Computed values

When the (131) face of CaMg₅Se₆ (space group C2/m) (top layer CaMg₅Se₅, then Se, from the bulk band edges) is calculated with DFT-HSE06, the electron affinity is 2.43 eV.
We ran r2SCAN+U on the (110) face of lithium manganese oxide (LiMn₂O₄) (space group C2/m) (top layer a half layer of Mn, then Li, from the bulk band edges) and found that its electron affinity is 3.11 eV.